{"formula": "amorphous InGaZnO4", "case": "Zn atom (bonded to 4 O; to 5 O without the defect; 2.41 Å from the defect) at interstitial H (charge -1; as a hydroxyl; nearest metals Zn at 2.4 Å, Ga at 2.5 Å, Ga at 2.5 Å, In at 2.7 Å and Zn at 3.2 Å)", "xc": "r2SCAN", "remark": "such values missed their lab check; a learned potential made the glass; metals trap two of the electrons, and in HSE06 such forms are almost never as stable as charge +1; includes a lasting rearrangement of the glass", "quadrupole coupling C_Q of ⁶⁷Zn [MHz]": 25.5, "field-gradient asymmetry η": 0.36}